{"formula": "SnIn2Br2I2", "sg": "C2/m, no. 12", "xc": "PBEsol", "bulk modulus [GPa]": 18}
{"formula": "Li2SiO3", "sg": "Cc, no. 9", "xc": "SevenNet-l3i5 (machine-learned potential)", "bulk modulus [GPa]": 67}
{"formula": "Al6Zr2Y", "sg": "P6/mmm, no. 191", "xc": "PBEsol", "bulk modulus [GPa]": 102}
{"formula": "RhRbSe2", "sg": "R-3m, no. 166", "xc": "PBEsol", "bulk modulus [GPa]": 59}